Computed values

compound & symmetry & case & method & result \\
\hline
triclinic SrCo2GeO6 & P-1 & ISPIN = 1 & r2SCAN+U & ΔHf -1.87 eV atom⁻¹ \\
cubic MgFe3Ni4Sb4 & P-43m & - & r²SCAN & B0 116 GPa \\
triclinic CrTiF8 & P-1 & - & r2SCAN+U+rVV10 & cell volume per atom 12.0 A^3/atom \\
orthorhombic ordered In0.5Al0.5Bi & Pccm & - & r2SCAN+rVV10 & cell volume per atom 30.2 A^3/atom \\
orthorhombic Hf5Nb3 & Pmma & - & GGA-PBEsol & cell volume per atom 20.1 A^3/atom \\
Sb4S3 & R-3m & (0001) surface & r2SCAN+rVV10 & surface formation energy 0.18 J/m^2 \\
orthorhombic Mg2NbN3 & Ama2 & - & r²SCAN & ΔHf -1.07 eV atom⁻¹ \\
monoclinic Ti13Mn5Cu6O4 & C2/m & - & r²SCAN & B0 148 GPa \\
monoclinic Y2PtSe4 & P21/m & - & r2SCAN+rVV10 & ΔHf -1.66 eV atom⁻¹ \\
FeCoAu2 & P4/nmm & - & r²SCAN & ΔHf -0.09 eV atom⁻¹ \\
rhombohedral ordered ScAs0.5P0.5 & R-3m & (10-14)-oriented surface & r²SCAN & WF 4.39 eV \\
hexagonal CaPd3 & P63/mmc & - & r²SCAN & ΔHf -0.48 eV atom⁻¹ \\
triclinic Sc2Ge2SeF13 & P-1 & - & r2SCAN+rVV10 & B0 34 GPa \\
rhombohedral Ca2AsI & R-3m & - & HSE & ΔHf -1.55 eV atom⁻¹ \\
monoclinic CuMnS4 & P21/c & double counting: following, bands: r2scan, kelvin: 600 & r2SCAN+DMFT at 600 K & proportion of states on the magnetic ions at the poorer edge of the DMFT band gap, defined as 0 if the gap is absent or set by a broad band 0.00 % \\
hexagonal Ca2CuSe3 & P63/mcm & - & r²SCAN & ΔHf -1.35 eV atom⁻¹ \\